Calculated properties

Hf2CsBr9 (P2/c, monoclinic), Te at the Br position (site 2 of 5), 1 in 36 by r²SCAN+D3(BJ) → total spin moment m_s of the cell 1 μB, max. atomic spin moment m_s 0.545 μB
Al3Ga5P3As5 (P3m1, trigonal), In at the Ga position (site 1 of 5), 1 in 15 by MACE-MPA-0 (machine-learned potential) → substitution energy 0.3 eV
3C-SiC (F-43m), Au substituting for Si, 1 in 27 by TASK (remark: doubtful) → total spin moment m_s of the cell 0.185 μB, max. atomic spin moment m_s 0.032 μB
BiAuCa2 (Fm-3m, cubic) by HSE12 (remark: doubtful: the gap is so narrow that the bands may be crossed or inverted) → calculated lowest direct bandgap 0.040 eV
Hg6Cd9Te2Se13 (Cm, monoclinic), close pair by GGA-PBEsol → E(pair) − E(isolated defects) -0.065 eV
delta-Sb2Te by r²SCAN+D3(BJ) (remark: doubtful) → density of states within about 0.4 eV of the Fermi energy 0.151 states/eV per atom
Al5Ag2RhCo2 (Amm2, orthorhombic) by SCAN → density of states within about 0.4 eV of the Fermi energy 0.320 states/eV per atom
(100) dimagnesium tricarbide surface (Pnnm, orthorhombic), 13.2 Å film by HSE06 hybrid DFT → surface energy γ 1.4 J/m^2
Pt5Co4Fe (Pmmm, orthorhombic), neutral interstitial H atom, 40-atom cell, from the pure elements by PET-OMat-S (machine-learned potential) → E_form 0.3 eV
ReMn3O6 (P2_1/c, monoclinic) by PET-OMat-S (machine-learned potential) (remark: not the ground state; without LO-TO splitting) → maximum zone-center phonon frequency (no LO-TO splitting) 715 cm^-1
ordered Sr0.8Ca0.2O (I4/m, tetragonal), Cu at the Ca position, 1 in 4 by GGA-PBEsol → substitution energy 6.1 eV
Al2BP2As (I-4m2), (100) surface, 9.1 Å film by HSEsol → calculated E_g 0.5 eV